- delta-yttrium dihydride (space group Fm3̄m, cubic): TPSS DOS within ~0.2 eV of E_F 0.223 states/eV per atom, average v_F 6.505 10⁵ m/s